Computed values

At the r²SCAN level, YLuCu$_2$In$_4$ (Amm2, No. 38) shows a V/N of 21.0 A^3/atom.

At the GGA-PBEsol level, CaNi$_2$AlSi (I$\bar{4}$m2, No. 119) (cell parameters taken from CaNi$_2$AlGa) shows a computed bandgap of 0.00 eV.